Simulation summary

formula  symmetry  case  method  result
CaMg₂Ni₉ intermetallic  R3̄m  -  r2SCAN+DMFT at 600 K with a fixed double counting, paramagnetic  DMFT-calculated electronic gap of the paramagnet 0.0 eV; instantaneous local moment (DFT+DMFT) 0.968 μB; local magnetic moment at long times in dynamical mean-field theory 0.17 μB
Ti₃Ge (titanium germanide)  I4̄  u: 4.1, j: 0.29, double counting: fixed, bands: r2scan, kelvin: 600  r2SCAN+DMFT at 600 K with U = 4.1 eV, J = 0.29 eV and a fixed double counting, paramagnetic  DMFT-calculated electronic gap of the paramagnet 0.0 eV; mass enhancement m*/m from DFT+DMFT 1.18; DMFT Sommerfeld coefficient Cel/T per formula unit 10.4 mJ/(mol K²); DMFT long-time local moment along one axis in the paramagnetic state, maximum over sites 0.11 μB; largest single-axis instantaneous local moment from dynamical mean-field theory 1.55 μB
Ti₂ReAl₃ intermetallic  P6₃/mmc  double counting: fixed, bands: pbesol, kelvin: 600  PBEsol+DMFT at 600 K with a fixed double counting, paramagnetic  DMFT-calculated electronic gap of the paramagnet 0.0 eV; mass enhancement m*/m from DFT+DMFT 1.18; DMFT Sommerfeld coefficient Cel/T per formula unit 10.1 mJ/(mol K²); local magnetic moment at long times in dynamical mean-field theory 0.18 μB; instantaneous local moment (DFT+DMFT) 1.602 μB
Mg₂Ni₇ intermetallic  C2/m  -  PBEsol+DMFT at 600 K with a fixed double counting, paramagnetic  DMFT-calculated electronic gap of the paramagnet 0.0 eV; mass enhancement m*/m from DFT+DMFT 1.81; DMFT Sommerfeld coefficient Cel/T per formula unit 58.0 mJ/(mol K²); largest single-axis instantaneous local moment from dynamical mean-field theory 1.00 μB; DMFT long-time local moment along one axis in the paramagnetic state, maximum over sites 0.24 μB
V₈MoCr₂ intermetallic  C2/m  -  r2SCAN+DMFT at 600 K with a fixed double counting, paramagnetic  DMFT-calculated electronic gap of the paramagnet 0.0 eV; mass enhancement m*/m from DFT+DMFT 1.30; DMFT Sommerfeld coefficient Cel/T per formula unit 44.0 mJ/(mol K²); largest single-axis instantaneous local moment from dynamical mean-field theory 1.92 μB; DMFT long-time local moment along one axis in the paramagnetic state, maximum over sites 0.20 μB
Ti₂Sn₃ intermetallic  Cmce  -  PBEsol+DMFT at 600 K with a fixed double counting, paramagnetic  DMFT-calculated electronic gap of the paramagnet 0.0 eV; mass enhancement m*/m from DFT+DMFT 1.19; DMFT Sommerfeld coefficient Cel/T per formula unit 7.5 mJ/(mol K²); largest single-axis instantaneous local moment from dynamical mean-field theory 1.68 μB; DMFT long-time local moment along one axis in the paramagnetic state, maximum over sites 0.19 μB
Ta₂CoB₂ (tantalum cobalt boride)  Immm  -  PBEsol+DMFT at 600 K with a fixed double counting, paramagnetic  DMFT-calculated electronic gap of the paramagnet 0.0 eV; mass enhancement m*/m from DFT+DMFT 1.19; DMFT Sommerfeld coefficient Cel/T per formula unit 7.7 mJ/(mol K²); largest single-axis instantaneous local moment from dynamical mean-field theory 1.47 μB; DMFT long-time local moment along one axis in the paramagnetic state, maximum over sites 0.16 μB
Fe₈Pt intermetallic  I4/mmm  -  r2SCAN+DMFT at 600 K with a fixed double counting, paramagnetic  DMFT-calculated electronic gap of the paramagnet 0.0 eV; largest single-axis instantaneous local moment from dynamical mean-field theory 2.47 μB; DMFT long-time local moment along one axis in the paramagnetic state, maximum over sites 2.02 μB